{"formula": "Cu2SiO3", "sg": "P63/mmc", "case": "(10-10) surface", "xc": "r2SCAN", "surface energy γ [J/m2]": 0.60}
{"formula": "NaLi₃WO₅", "sg": "P1̄, no. 2", "case": "(0 1 0)-oriented surface", "xc": "r2SCAN", "surface energy γ [J/m2]": 0.52}
{"formula": "Ba2Sc2O5", "sg": "Cmmm", "case": "(001) surface", "xc": "r2SCAN", "surface energy γ [J/m2]": 0.87}
{"formula": "AlB2-type yttrium diboride", "sg": "P6/mmm, no. 191", "case": "(112̄0)-oriented surface", "xc": "r2SCAN+rVV10", "surface energy γ [J/m2]": 2.32}
{"formula": "Cs₃BiO₃", "sg": "P2₁3, no. 198", "case": "(2 2 1)-oriented surface", "xc": "r2SCAN", "remark": "perhaps lowered by a distortion", "surface energy γ [J/m2]": 0.26}
{"formula": "ZnNiP₂S₆", "sg": "Cc, no. 9", "case": "(1 0 1̄)-oriented surface", "xc": "r2SCAN+rVV10", "surface energy γ [J/m2]": 0.42}
{"formula": "zirconium diphosphide", "sg": "C2/m, no. 12", "case": "(2 0 1̄)-oriented surface", "xc": "r2SCAN", "surface energy γ [J/m2]": 1.05}
{"formula": "Zr₅Cu₁₆Zn₃", "sg": "P4̄3m, no. 215", "case": "(1 1 1)-oriented surface", "xc": "r2SCAN", "surface energy γ [J/m2]": 1.65}
{"formula": "Li₃Ti₃Ta₅Co₈Si₈", "sg": "Amm2, no. 38", "case": "(0 1 0)-oriented surface, spin-unpolarized", "xc": "r2SCAN", "surface energy γ [J/m2]": 2.88}
{"formula": "Cs₃CaSn₂Br₉", "sg": "Ima2, no. 46", "case": "(0 1 0)-oriented surface", "xc": "r2SCAN+rVV10", "surface energy γ [J/m2]": 0.24}
{"formula": "TiV₂Ru₂", "sg": "I4/mmm, no. 139", "case": "(1 1 0)-oriented surface", "xc": "r2SCAN", "surface energy γ [J/m2]": 2.71}
{"formula": "CaNbGa₄S", "sg": "P4/nmm, no. 129", "case": "(0 0 1)-oriented surface", "xc": "r2SCAN", "surface energy γ [J/m2]": 0.18}
{"formula": "Sc₄Ti₄WRu₆Ir", "sg": "Fm3̄m, no. 225", "case": "(3 3 1)-oriented surface", "xc": "PBEsol", "surface energy γ [J/m2]": 2.50}
{"formula": "Na7Bi2Nb5O21", "sg": "R3", "case": "(0001) surface", "xc": "r2SCAN", "surface energy γ [J/m2]": 0.42}
{"formula": "PbZn₄SnO₄", "sg": "P1, no. 1", "case": "(0 0 1)-oriented surface", "xc": "r2SCAN+rVV10", "surface energy γ [J/m2]": 0.40}
{"formula": "La₂MoO₆", "sg": "I4₁/acd, no. 142", "case": "(1 1 4)-oriented surface", "xc": "r2SCAN", "surface energy γ [J/m2]": 0.70}
{"formula": "NbSiBi", "sg": "P4/nmm, no. 129", "case": "(0 0 1)-oriented surface", "xc": "r2SCAN", "surface energy γ [J/m2]": 0.47}
{"formula": "Li₄Ca₂Cu₆As₄S₁₃", "sg": "I4̄2m, no. 121", "case": "(2 1 1)-oriented surface", "xc": "r2SCAN", "remark": "may be polar", "surface energy γ [J/m2]": 0.44}
{"formula": "PaPd₆Sn", "sg": "Fm3̄m, no. 225", "case": "(1 0 0)-oriented surface", "xc": "r2SCAN", "surface energy γ [J/m2]": 1.44}
{"formula": "MgZnSi₂N₄", "sg": "Pc, no. 7", "case": "(1 1 0)-oriented surface", "xc": "r2SCAN+rVV10", "remark": "may be polar", "surface energy γ [J/m2]": 2.57}
{"formula": "CdIn₂GeN₄", "sg": "I4̄2m, no. 121", "case": "(1 1 0)-oriented surface", "xc": "r2SCAN+rVV10", "surface energy γ [J/m2]": 1.80}
{"formula": "Li4Cr5F30", "sg": "P-1", "case": "(001) surface", "xc": "r2SCAN+U+rVV10", "surface energy γ [J/m2]": 0.17}
{"formula": "Sr₂Pt₂In", "sg": "C2/c, no. 15", "case": "(1 1 3̄)-oriented surface", "xc": "r2SCAN+rVV10", "surface energy γ [J/m2]": 0.99}
{"formula": "Ba₁₆GdSc₁₅O₄₀", "sg": "P1, no. 1", "case": "(1 0 1)-oriented surface", "xc": "r2SCAN", "surface energy γ [J/m2]": 0.87}